Compound & Case & Theory & Remark & Harmonic wavenumber [cm-1] \\
\hline
bare Cu(111) & band of the bend of CH bonded to two C (mixed with the bend of CH bonded to two C and Cu; bend of NH bonded to C and two Cu; the 2nd highest in wavenumber of 8 such; one mode per cell) at the reacting site after the step aniline → NHPh* + H* (aniline dissociates at a bond to H), 0.9 nm² cell & rev-vdW-DF2 & such values missed their lab check in r2SCAN+rVV10; the product may have lower forms & 1292 \\